First-principles data

orthorhombic TiWCoPt (space group Pmmm) | r2SCAN+rVV10 | volume: 13.9 Å³ per atom
orthorhombic BeHg2Te3 (space group Cmc2_1) | optPBE-vdW (remark: doubtful: the gap is so narrow that the bands may be inverted) | mean electron mass: 0.03 electron masses